LAK run on Au2PbP2 (Cmcm), neutral Au antisite on the Pb site, supercell size: 30 atoms, reference: pure elements (remark: doubtful: it includes the strain energy of another functional's geometry) finished: defect formation enthalpy ΔHf = -0.3 eV
GGA-PBE run on CuAl6 (C2/m), neutral Al-site vacancy (next to 10 Al and 2 Cu), 28-atom simulation cell, Cu-rich chemical potentials finished: defect formation enthalpy ΔHf = 0.6 eV
GGA-PBE run on In5P4As (R3m), Sn atom occupying a P lattice site (site 4 of 4), with 8.33% tin finished: calculated occupied-unoccupied gap = 0.000 eV
GGA-PBEsol run on HgSO4(100) surface (Pmn2_1), thickness t = 16.4 Å finished: valence band maximum below the vacuum level = 7.6 eV